| Compound | System | Method | Remark | Binding energy E<sub>b</sub> of the cobalt 2p3/2 level with respect to the Fermi energy after calibration to one experimental line [eV] |
|---|---|---|---|---|
| clean Si-Co-Si trilayer-terminated CoSi<sub>2</sub>(111) | surface Co atom (bonded to 7 Si, and to O of the adsorbate; 0.5 Å below the adsorbate-free surface's top heavy atom) beside reacted CF3COOH (split into OH (on Co and Si) and C2F3O (on Co and Si)), coverage 0.91 per nm² | RPBE ΔSCF on r²SCAN+rVV10 geometries | its lab check passed, but had no case like this; its calibration, in a metal, may not carry over; other products may be lower | 778.27 |
| bare Co(0001) surface | surface Co atom (bonded to 9 Co, and to 3 C of the adsorbate; 0.3 Å above the adsorbate-free surface's top heavy atom) beside intact adsorbed hexafluorobutadiene, coverage 1.19 per nm² | PBEsol ΔSCF on r²SCAN+rVV10 geometries | its lab check passed, but had no case like this; its calibration, in a metal, may not carry over; about the mean of a spin-split line | 778.47 |